Computed values

intermetallic HfTiPdCu in P4mm by MGGAC (remark: doubtful) -> mean Fermi velocity 3.940 10⁵ m/s
L12 FePd3 in Pm-3m by DFT-r2SCAN (remark: doubtful) -> mean Fermi velocity 3.745 10⁵ m/s